First-principles data

| Crystal | Symmetry | System | Functional | Remark | Result |
|---|---|---|---|---|---|
| V5Au | Cmmm | - | PBEsol | without LO-TO splitting | highest optical phonon frequency at Γ 292 cm-1 |
| Ga<sub>7</sub>P<sub>2</sub>As<sub>5</sub> | I-4m2, #119 | neutral arsenic vacancy (site 2 of 3), 28-atom host supercell | r2SCAN | doubtful | net spin magnetization integrated over the cell 0.500 Bohr magnetons; maximum local spin moment 0.057 Bohr magnetons |
| intermetallic Ti<sub>2</sub>Al | P6<sub>3</sub>/mmc, #194 | neutral titanium on the aluminum site, supercell of 36 atoms, under aluminum-rich conditions | HSE06 | doubtful: it includes the strain energy of another functional's geometry | formation energy 1.98 eV |
| Na<sub>2</sub>PbCdCl<sub>6</sub> (sodium lead cadmium chloride) | R3, #146 | neutral chlorine vacancy (site 1 of 2), 30-atom host supercell | r2SCAN | - | net spin magnetization integrated over the cell 1 Bohr magnetons; maximum local spin moment 0.299 Bohr magnetons |
| intermetallic Ta<sub>2</sub>MoGa<sub>2</sub> | P4/mbm, #127 | - | PBEsol | - | C<sub>33</sub> 306.2 GPa; C<sub>44</sub> 156.3 GPa; ν (Hill average) 0.293; v<sub>L</sub> (polycrystal) 5.228 km s⁻¹; transverse acoustic velocity v<sub>T</sub> in polycrystalline form 2.830 km s⁻¹; elastic Debye temperature θ<sub>D</sub> 375.1 K |
| La6GaSn2 | - | (10-10) film, about 7 Å thick (on the ordered crystal's own axes), with Sc for the outermost La | HSE06 | - | calculated band gap E<sub>g</sub> 0.00 eV |
| intermetallic PtNi<sub>3</sub> | R-3m, #166 | (10-10) facet, film thickness 5.3 Å | r2SCAN+rVV10 | - | net spin moment 0.76 Bohr magnetons per atom |
| Ba8Sb5Te | I-4 | - | r2SCAN | - | density of states within about 0.4 eV of the Fermi energy 0.754 states/eV per atom |
| intermetallic Co<sub>2</sub>NiGa | P4/mmm, #123 | - | SCAN+rVV10 | - | net spin moment 0.78 Bohr magnetons per atom |
| intermetallic TiRuAl<sub>5</sub> | P4/mmm, #123 | - | r2SCAN+SOC | - | density of states within about 0.4 eV of the Fermi energy 0.401 states/eV per atom |
| Zr<sub>6</sub>Ti<sub>12</sub>O (zirconium titanium oxide) | R-3m, #166 | (11-20) facet, film thickness 9.0 Å | HISS | - | calculated band gap E<sub>g</sub> 0.00 eV |
| intermetallic Ti<sub>3</sub>Sn | Pm-3m, #221 | substitutional platinum on the titanium site, substitution level 1/24 | HSE06 | - | density of states within about 0.4 eV of the Fermi energy 0.881 states/eV per atom |
| intermetallic ScMo<sub>2</sub>In<sub>4</sub> | I4/mmm, #139 | - | r2SCAN | - | C<sub>33</sub> 230.1 GPa; C<sub>44</sub> 48.58 GPa; ν (Hill average) 0.333 |
| Y<sub>2</sub>BiSbO<sub>8</sub> | Cmmm, #65 | - | HSE06 | - | calculated E<sub>g</sub>^dir 2.115 eV |
| Hf3Ti2In3 | P63/mcm | Mg substituting for In, 8.33% Mg | GAM | - | density of states within about 0.4 eV of the Fermi energy 1.115 states/eV per atom |
| HfTe | P-6m2 | neutral Hf interstitial, 36-atom cell, Te-rich | PET-MAD-S 1.6 (machine-learned potential) | - | formation energy 6.34 eV |
| BaCoSi<sub>2</sub> (barium cobalt silicide) | Pmmn, #59 | substitutional yttrium on the barium site, substitution level 1/8 | HSE06 | - | density of states within about 0.4 eV of the Fermi energy 0.400 states/eV per atom |
| Na<sub>2</sub>PtS<sub>2</sub> (sodium platinum sulfide) | Immm, #71 | (010) facet, film thickness 6.6 Å | r2SCAN | - | ionization potential 4.83 eV |
| intermetallic TaFeIrAl | I-4m2, #119 | substitutional tin on the aluminum site, substitution level 1/8 | OFR2 | - | density of states within about 0.4 eV of the Fermi energy 0.378 states/eV per atom; net spin magnetization integrated over the cell 0.000 Bohr magnetons; maximum local spin moment 1.667 Bohr magnetons |
| ordered Sn<sub>0.375</sub>Si<sub>0.625</sub> | P-4m2, #115 | neutral silicon vacancy (next to 2 Si and 2 Sn), 32-atom host supercell | MS0 | - | calculated energy gap between occupied and unoccupied states 0.000 eV |
| intermetallic YTi<sub>2</sub>Co<sub>3</sub> | P4/mmm, #123 | (110) facet, film thickness 6.3 Å | vdW-DF-C09 | doubtful: it includes the strain energy of another functional's geometry | specific surface energy 2.10 J m-2 |
| intermetallic Mg<sub>2</sub>ScPd | F-43m, #216 | (110) facet, film thickness 4.7 Å | PBEsol | - | density of states within about 0.2 eV of the Fermi energy 1.133 states/eV per atom |
| intermetallic Au<sub>5</sub>Cu<sub>7</sub> | C2/m, #12 | neutral copper vacancy (site 3 of 4), supercell of 36 atoms, under copper-rich conditions | PET-OMat-S (machine-learned potential) | - | formation energy 0.74 eV |
| IrCuS<sub>3</sub> (iridium copper sulfide) | C2/m, #12 | - | r2SCAN | - | crystallographic density D<sub>x</sub> 6.813 g cm⁻³; nearest-neighbor distance averaged over all atoms 2.264 Å; unit-cell edge length a 6.073 Å; cell parameter along the b axis 10.65 Å; c-axis lattice parameter 5.957 Å; conventional unit-cell parameter β 117.1 ° |